First-principles data

## triclinic Mn<sub>6</sub>HgO<sub>13</sub> [#2]
r2SCAN+U results
shear modulus: 46 GPa
Young's modulus: 121 GPa

## orthorhombic TiTh<sub>4</sub>N<sub>5</sub> [#59]
r²SCAN results
shear modulus: 99 GPa
Young's modulus: 253 GPa

## monoclinic Al<sub>2</sub>N<sub>3</sub>H<sub>3</sub> [#4]
r²SCAN results
shear modulus: 39 GPa
Young's modulus: 92 GPa

## LiAlAs4 [F222]
r2SCAN+rVV10 results
shear modulus: 21 GPa
Young's modulus: 54 GPa

## hexagonal CuHf<sub>3</sub>C<sub>2</sub> [#194]
r²SCAN results
shear modulus: 56 GPa
Young's modulus: 152 GPa

## ScTi2B6 [R-3m]
r²SCAN results
shear modulus: 251 GPa
Young's modulus: 556 GPa

## tetragonal BiGa<sub>4</sub>In<sub>12</sub>P<sub>15</sub> [#115]
r²SCAN results
shear modulus: 37 GPa
Young's modulus: 94 GPa

## CsKPbTiO4 [R3]
r²SCAN results
shear modulus: 11 GPa
Young's modulus: 31 GPa